* monoclinic (P21/c) HfO2 with La on 3.12% of the cation sites and P on 3.12% of the cation sites, stress-free, one quasi-random Hf30LaPO64 cell: DFT-HSE06 (remark: not checked against measurements) one third of the trace of the optical dielectric tensor 4.17
* monoclinic (P21/c) HfO2 with Sc on 3.12% of the cation sites and V on 3.12% of the cation sites, stress-free, one quasi-random Hf30ScVO64 cell: DFT (LDA) (remark: not checked against measurements) one third of the trace of the optical dielectric tensor 5.18
* P21/c Hf0.5Zr0.5O2 co-doped with 6.25% La on the cation sublattice and 3.12% Cl on the anion sublattice, σ = 0, single SQS configuration, Hf15Zr15La2O62Cl2: DFT-PBEsol (remark: not checked against measurements) one third of the trace of the optical dielectric tensor 5.20
* gadolinium–silicon co-doped tetragonal Hf0.5Zr0.5O2 (P42/nmc), on 12.5% and 6.25% of cation sites respectively, with 3.12% of O sites vacant as compensation, σ = 0, single SQS configuration, Hf13Zr13Gd4Si2O62: r²SCAN+rVV10 (remark: not checked against measurements; the tetragonal cell is distorted, and is tetragonal only on average) one third of the trace of the optical dielectric tensor 4.71
* silicon and tin co-doped HfO2, monoclinic P21/c polymorph, 6.25% and 6.25% of cation sites respectively, σ = 0, single SQS configuration, Hf28Si2Sn2O64: DFT-PBEsol (remark: not checked against measurements) one third of the trace of the optical dielectric tensor 4.87
* tetragonal (P42/nmc) ZrO2 with Sc on 12.5% of the cation sites and compensating vacancies on 3.12% of the O sites, clamped to the polar phase's (001) plane at -2% biaxial strain, in its own lowest orientation, one quasi-random Zr28Sc4O62 cell: r²SCAN+rVV10 (remark: not checked against measurements) one third of the trace of the optical dielectric tensor 5.02
* O-deficient, C-doped monoclinic Hf0.5Zr0.5O2 (P21/c), 3.12% of anion sites holding C and 3.12% of O sites empty for charge neutrality, σ = 0, single SQS configuration, Hf16Zr16C2O60: r²SCAN+rVV10 (remark: not checked against measurements) one third of the trace of the optical dielectric tensor 4.96
* tetragonal (P42/nmc) phase of HfO2 with cation-site Al on 3.12% of cation sites and anion-site H on 1.56% of anion sites, σ = 0, single SQS configuration, Hf31AlO63H: DFT-r2SCAN (remark: not checked against measurements; the tetragonal cell is distorted, and is tetragonal only on average) one third of the trace of the optical dielectric tensor 4.64
* calcium and niobium co-doped ZrO2, monoclinic P21/c polymorph, 6.25% and 12.5% of cation sites respectively, σ = 0, single SQS configuration, Zr26Nb4Ca2O64: DFT-PBEsol (remark: not checked against measurements) one third of the trace of the optical dielectric tensor 5.42
* polar orthorhombic (Pca21) HfO2 with C on 3.12% of the anion sites and compensating vacancies on 3.12% of the O sites, no external stress, supercell composition Hf32C2O60: DFT-HSE06 (remark: not checked against measurements) one third of the trace of the optical dielectric tensor 4.90
* lanthanum and phosphorus co-doped HfO2, monoclinic P21/c polymorph, 6.25% and 6.25% of cation sites respectively, σ = 0, single SQS configuration, Hf28La2P2O64: DFT-r2SCAN (remark: not checked against measurements) one third of the trace of the optical dielectric tensor 4.39
* monoclinic (P21/c) ZrO2 with N on 1.56% of the anion sites and H on 1.56% of the anion sites, stress-free, Zr32O62NH cell: DFT-r2SCAN (remark: not checked against measurements) one third of the trace of the optical dielectric tensor 4.91